Simulation summary

CrTiF5 (space group Immm); HSE06 hybrid DFT; largest spin moment on one atom: 3.329 μB
tetragonal BaIrK₂O₄ (space group I4̄m2), -1% biaxial strain in the (001) plane; DFT (PBEsol); largest spin moment on one atom: 1.099 μB; mean in-plane stress, positive in tension: -2.006 GPa
hexagonal C₃Ga₃Sc (space group P6₃/mmc); HSE06 hybrid DFT; energy of formation: 0.00 eV/atom
LaMnAl4 (space group Pmma); PET-OMat-S (machine-learned potential); volume: 18.9 Å³/atom
monoclinic Ni₃Pd (space group C2/m), spins ferromagnetic; PBEsol+SOC; density of states within about 0.2 eV of the Fermi level: 1.644 states/eV per atom; largest spin moment on one atom: 0.693 μB; largest orbital moment on one atom, in size: 0.055 μB
double perovskite O₆SbSr₂Y, at 8 GPa; optB88-vdW; calculated band gap: 4.53 eV
cubic RhAl (rhodium aluminide) (space group P2₁3), on the lattice of PdAl; r2SCAN meta-GGA; shear modulus (Hill average): 77.68 GPa; Young's modulus (Hill average): 199.9 GPa; elastic constant C11: 253.1 GPa; elastic constant C12: 107.5 GPa; elastic constant C44: 81.11 GPa; Poisson's ratio (Hill average): 0.286
ScZrN2 (space group P4/mmm); HSE06 hybrid DFT; density of states within about 0.2 eV of the Fermi level: 0.175 states/eV per atom; mean Fermi velocity: 10.80 10⁵ m/s
monoclinic ScZr₅ (space group Cm); SevenNet-0 (machine-learned potential); volume: 23.5 Å³/atom
monoclinic Bi₃O₁₆SbV₄ (space group P2), -0.8% biaxial strain in the (100) plane; PET-OMat-S (machine-learned potential); energy relative to the unstrained cell: 0.587 meV/atom; mean in-plane stress, positive in tension: -0.865 GPa
rhombohedral O₁₂Sc₆Te (space group R3̄), at 12 GPa; HSE06 hybrid DFT; onset of strong absorption (10 per μm): 6.724 eV; reflectance at 589 nm: 10.52 %; refractive index at 589 nm: 1.960; extinction coefficient at 589 nm: 0.000; refractive index at 193 nm: 2.434
rhombohedral C₃Ge₄PbSi₆ (space group R3m); r2SCAN meta-GGA; lattice constant a: 3.663 Å; lattice constant c: 63.38 Å; density: 4.749 g/cm³; mean distance to the nearest neighbour: 2.112 Å
CoNi2Ga (space group P4/mmm), -1% biaxial strain in the (001) plane; SevenNet-l3i5 (machine-learned potential); volume: 11.4 Å³/atom
Nb7Co6 (space group R-3m); GAM; energy of formation: -0.03 eV/atom
TiNiAgAl (space group F-43m); vdW-DF3-opt1; density of states within about 0.2 eV of the Fermi level: 0.572 states/eV per atom; mean Fermi velocity: 2.266 10⁵ m/s
monoclinic CoRu₄Ti₂W (space group C2/m); r2SCAN meta-GGA; density of states within about 0.2 eV of the Fermi level: 1.227 states/eV per atom
tetragonal Cu₅Ni₃ (space group P4mm), -1% uniaxial strain along [110]; DFT (PBEsol); volume: 11.0 Å³/atom
rhombohedral Ge₃S₂Sn₂Te₃ (space group R3m); r2SCAN meta-GGA; energy of formation: -0.14 eV/atom
orthorhombic Ge₄PbSi₁₀Sn (space group Amm2), +1.5% biaxial strain in the (010) plane; r2SCANh; calculated smallest direct gap: 0.957 eV
CoRhCl6 (space group R-3), at 6 GPa; r2SCAN meta-GGA (remark: doubtful: the run may have ended in a false, metastable or unconverged electronic or spin state); density of states within about 0.2 eV of the Fermi level: 0.661 states/eV per atom; spin polarisation near the Fermi level: -37.97 %; largest spin moment on one atom: 2.592 μB
triclinic Ag₅Al₄ (space group P1̄), +1.5% uniaxial strain along [001]; EAM (force field); volume: 17.0 Å³/atom
rhombohedral B₆LaPt₁₂ (space group R3̄m), on the lattice of LaCo12B6; r2SCAN meta-GGA; density of states within about 0.4 eV of the Fermi level: 0.332 states/eV per atom
orthorhombic MgS₄SeZn₄ (space group Imm2); AM05; volume: 21.1 Å³/atom
trigonal HgS₅SeZn₅ (space group P3m1), -2.4% uniaxial strain along [0001]; DFT (PBEsol); volume: 20.5 Å³/atom